DFT results

crystal; case; theory; remark; result
Ir(C₂H₅)(CO)₃(ads) → Ir(CO)₃(ads) + C₂H₅(ads) on Ir(111); -; harmonic transition-state theory on optB88-vdW//rev-vdW-DF2; "the same calculation in rev-vdW-DF2 missed its lab check on barriers; a ligand is bound by another atom than usual"; "200 °C forward rate constant, log10(k/s⁻¹) 1.5; 300 °C forward rate constant, log10(k/s⁻¹) 3.4; 400 °C forward rate constant, log10(k/s⁻¹) 4.8"
reaction of adsorbed Rh(CH₂CHCHCH₂) with adsorbed O to give adsorbed Rh and adsorbed CH₂CHCH(CH₂)O on the (100) surface of rhodium; -; harmonic transition-state theory on optB88-vdW//rev-vdW-DF2; "the same calculation in rev-vdW-DF2 missed its lab check on barriers; an earlier saddle may be higher"; "log10(kf/s⁻¹) at 200 °C, per site at unit coverages -6.6; log10(kf/s⁻¹) at 300 °C, per site at unit coverages -3.3; log10(kf/s⁻¹) at 400 °C, per site at unit coverages -1.0; base-10 logarithm of the per-site reverse rate constant in s⁻¹ at 300 °C and unit coverages 3.9"
CH₃CH₂OH* dissociation to CH₃CHOH* and H* on Ru(0001) with 1.9 preadsorbed methylcyclopentadienyl groups per nm²; supercell area of 1.59 nm²; harmonic transition-state theory on RPBE//rev-vdW-DF2; the reactant is unbound in this method, so this means little; "200 °C forward rate constant, log10(k/s⁻¹) 4.2; 300 °C forward rate constant, log10(k/s⁻¹) 5.7; 400 °C forward rate constant, log10(k/s⁻¹) 6.8"
*CH₃F → *CH₃ + *F on NiAl(100) (Al-terminated); -; harmonic transition-state theory on rev-vdW-DF2; "this method missed its lab check on barriers; a structure isn't fully relaxed; the program warned about an electronic state"; "200 °C forward rate constant, log10(k/s⁻¹) 11.2; 300 °C forward rate constant, log10(k/s⁻¹) 11.6; 400 °C forward rate constant, log10(k/s⁻¹) 11.9; base-10 logarithm of the per-site reverse rate constant in s⁻¹ at 300 °C and unit coverages -16.3; reactive sticking coefficient at 300 °C (log10) -0.4"